{"compound": "amorphous Al2O3 with 7.2×10¹⁴ OH/cm²", "system": "reaction [C6H13S]* + MoCl5 → Cl* + [C6H13S]MoCl4 at a full inhibitor layer of hexanethiol (bound by HexSH + OH* → C6H13S* + H2O; 4.5 per nm²), simulation cell cross-section 1.11 nm²", "method": "HSE06-D3(BJ)//r²SCAN+rVV10", "remark": "not checked against measurements; one patch of a glass that a learned potential made; the separated products may be too high; the slab has a lower form", "reaction energy to the fully separated products, referenced to the separated reactants [eV]": -0.20}
{"compound": "*Ru(C2H5)Cl(CO)3 + *H → *RuCl(CO)3 + *C2H6 on Ru(0001)", "method": "RPBE//rev-vdW-DF2", "remark": "this method puts whole depositions too far uphill; a ligand is bound by another atom than usual", "ΔE of reaction with adsorbates at infinite separation [eV]": -0.57}
{"compound": "w-CoO(0001) with a bridging OH density of 5.7 × 10¹⁴ cm⁻² (Co native oxide model)", "system": "reaction [C5H7O2]* + HfCl4 → Cl* + [C5H7O2]HfCl3* at a full inhibitor layer of acetylacetone (enol) (bound by Hacac + OH* → C5H7O2* + H2O; 2.8 per nm²), simulation cell cross-section 1.40 nm²", "method": "r²SCAN+rVV10", "remark": "not checked against measurements; other bonds change too", "ΔE_rxn (separated reactants → adsorbed products) [eV]": -2.68}
{"compound": "dissociation of adsorbed CH3CH2CH into adsorbed CH3CH2C and adsorbed H on the Ru/Si-terminated (110) surface of CsCl-type RuSi", "method": "r²SCAN+rVV10//rev-vdW-DF2", "remark": "not checked against measurements", "ΔE of reaction with adsorbates at infinite separation [eV]": -0.08}